formula; symmetry; functional; birefringence Δn; refractive index
TlC2O2; C2/m; r2SCAN, of the electrons alone; 0.461; 2.038